DFT results

Q: What does r²SCAN give for Ti2CuAl [Cmmm, #65] (at 4 GPa)?
A: The mean density of states in a window of roughly ±0.2 eV centred on EF is 0.905 states/eV per atom and the average Fermi velocity is 3.250 10⁵ m/s.

Task: estimate the PBEsol result for ordered Hf0.5Zr0.5N [P4/mmm, #123] (biaxial ε∥ = +0.8%, (001) plane).
Answer: mean density of states in a window of roughly ±0.2 eV centred on EF 0.311 states/eV per atom, average Fermi velocity 10.04 10⁵ m/s, strain energy 2.757 meV per atom and mean biaxial stress (tension positive) 4.963 GPa